{"formula": "NbS2", "sg": "#205", "case": "at 8 GPa", "xc": "SCAN", "remark": "doubtful: it includes the strain energy of another functional's geometry", "enthalpy referenced to the 2H polymorph with trigonal prismatic coordination [meV per atom]": 381.9}
{"formula": "1T-MoTe2", "case": "at 1 GPa", "xc": "PW91", "remark": "doubtful: it includes the strain energy of another functional's geometry", "enthalpy referenced to the 2H polymorph with trigonal prismatic coordination [meV per atom]": 165.4}